Calculated properties

formula, space group, system, theory, remark, segregation energy per Se atom from the bulk to the relaxed fracture surface (negative for an embrittler) [eV], "change in relaxed work of separation ΔW_sep/W_sep,0 relative to the pure crystal [%]"
Al, Fm-3m, "cleavage through a sheet of Se on Al sites in the (111) plane, 3.63 Se per nm² or 1 per 4 primitive cells of the plane, neutral cell, cut between atomic planes 2.30 Å apart", RPBE on rescaled r2SCAN geometries, the same calculation in r2SCAN missed its lab check, -1.70, -62.8